First-principles data

crystal	symmetry	system	method	N(E) within ~0.4 eV of EF [states/eV per atom]
Pd2CuAs	Fm-3m, no. 225	gold at the copper position, substituted fraction x = 1/8	DFT (r2SCAN)	0.393